Calculated properties

PBE predicts that BiGa2N3 [Cm] has a CBM effective mass of 0.43 m₀. PBEsol gives lithium metathiogermanate (Li2GeS3) [Cmc2_1, No. 36] a CBM effective mass of 0.66 m₀. PBE gives an isolated sheet of ZrSnS4 (+0.5% in-plane biaxial strain) a CBM effective mass of 0.39 m₀. r2SCAN+rVV10 gives ordered W0.5Mo0.5S2 [Pmma, No. 51] a CBM effective mass of 0.63 m₀. r2SCAN+rVV10 gives sodium calcium orthosilicate (Na2CaSiO4) [I-42m, No. 121] a CBM effective mass of 0.47 m₀. PBEsol gives ordered Ga0.5Al0.5N [Cm, No. 8] a CBM effective mass of 0.23 m₀. PBE+D4 gives ordered BiSbSe1.5Te1.5 [R3m, No. 160] (-3% isotropic strain within the (0001) plane) (remark: doubtful: the gap is so narrow that the bands may be inverted) a CBM effective mass of 0.13 m₀. PBEsol gives Na2MgSiO4 [C2221] (on the lattice of Na2CdSiO4) a CBM effective mass of 0.44 m₀. PBE+D3 gives magnesium metagermanate ilmenite (under 2.5 GPa) a CBM effective mass of 0.32 m₀. r2SCAN gives Ag3Bi2SbS6 [P-3m1, No. 164] a CBM effective mass of 0.24 m₀. PBE+D3 gives ordered GaTe0.25Se0.5S0.25 [P3m1, No. 156] a CBM effective mass of 0.11 m₀. LDA predicts that Y2CdS4 thiospinel (-0.5% isotropic strain within the (001) plane) (remark: doubtful: the differences between the cells may be largely numerical noise or rounding) has a CBM effective mass of 0.20 m₀. PW91 gives ordered Si0.5Ge0.5 [R-3m, No. 166] (+0.75% isotropic strain within the (0001) plane) (remark: doubtful: the gap is so narrow that the bands may be inverted) a CBM effective mass of 0.04 m₀. LDA gives HfPtS4 [C2/m, No. 12] a CBM effective mass of 0.38 m₀. PBEsol predicts that GeHfO4 [P2_1/m, No. 11] has a CBM effective mass of 0.65 m₀. PBEsol gives lead scandium niobate (Pb2ScNbO6) [P4/mmm, No. 123] (remark: doubtful) a CBM effective mass of 0.43 m₀. PBE predicts that SnGeSi10 [Cm, No. 8] has a CBM effective mass of 0.27 m₀. LDA gives ordered TlMg0.5Zn0.5H3 [Fm-3m, No. 225] (+0.8% isotropic strain within the (110) plane) a CBM effective mass of 0.25 m₀. PBE predicts that CSi2O6 [C222, No. 21] has a CBM effective mass of 0.54 m₀. LDA predicts that Ge5Si [Imm2, No. 44] (+1.5% isotropic strain within the (001) plane) (remark: doubtful: the gap is so narrow that the bands may be inverted) has a CBM effective mass of 0.25 m₀. PBE predicts that ordered Cd0.5Zn0.5Ga2O4 [F-43m, No. 216] has a CBM effective mass of 0.22 m₀. PBEsol gives α-lithium nitride (remark: doubtful) a CBM effective mass of 0.31 m₀. LAK predicts that ordered Sc0.5In0.25Al0.25N [Cmmm, No. 65] (uniaxially strained by -2% along [100]) (remark: doubtful) has a CBM effective mass of 0.37 m₀. PBEsol gives GeSi11 [P3m1, No. 156] (remark: doubtful: the gap is so narrow that the bands may be inverted) a CBM effective mass of 0.28 m₀. PBEsol predicts that NaI [Fm-3m] (-4.5% uniaxial strain along [111], other dimensions held) has a CBM effective mass of 0.25 m₀. PBE+D3(BJ) gives MgCdZnO3 [P3m1, No. 156] (uniaxially strained by -1.5% along [1-100]) a CBM effective mass of 0.19 m₀. PBEsol predicts that CdSnSi2O6 [C2/c] (+2.4% biaxial strain in the (001) plane, other dimensions held) has a CBM effective mass of 1.85 m₀. LDA gives ordered LiAgSe0.5Te0.5 [P4mm, No. 99] (remark: doubtful: the gap is so narrow that the bands may be inverted) a CBM effective mass of 0.06 m₀. PBEsol predicts that ordered Cd2BeS1.5Se1.5 [P3m1, No. 156] has a CBM effective mass of 0.14 m₀. LDA predicts that ordered GeS0.25Se0.75 [Pm, No. 6] (+3.6% isotropic strain within the (001) plane) has a CBM effective mass of 0.26 m₀. PBEsol predicts that a sheet of BiSbTe3 (+3% biaxial strain in its plane) has a CBM effective mass of 0.08 m₀. PBEsol predicts that Pb3CdSSe3 [R3m, No. 160] ((0001) in-plane biaxial strain of +2%, no out-of-plane cell relaxation) has a CBM effective mass of 0.13 m₀.